With HSE06, we obtain for Na<sub>B</sub> in c-BP a distance from the Na atom to its nearest neighbour, P (charge +2) of 2.34 Å, a displacement of the Na atom from the lattice site (charge +2) of 0.75 Å, a distance from the Na atom to its nearest neighbour, P (charge +1) of 2.31 Å, a displacement of the Na atom from the lattice site (charge +1) of 0.71 Å, a distance from the Na atom to its nearest neighbour, P (charge 0) of 2.31 Å and a displacement of the Na atom from the lattice site (charge 0) of 0.75 Å.